First-principles data

Crystal  Symmetry  Method  Computed band-gap energy (incl. SOC) [eV]
NiTe4O12  P1  DFT-HSE06  1.27